Simulation summary

Task: estimate the PBEsol ΔSCF on r2SCAN+rVV10 geometries result for a surface Si atom (bonded to 3 Si, and to Si of the adsorbate; 0.3 Å below the adsorbate-free surface's top heavy atom) beside intact adsorbed Si2Cl6 on bare Si(100), with buckled dimers (p(2×2)) (coverage 0.85 per nm²) (remark: its lab check passed, but had no case like this; at best metastable, as a reacted form is lower).
Answer: core-level Si 2p3/2 binding energy (from the vacuum level of the adsorbate-free surface, calibrated to one measured line) 104.51 eV and core-level Si 2p3/2 binding-energy shift (relative to the substrate's own line) 0.17 eV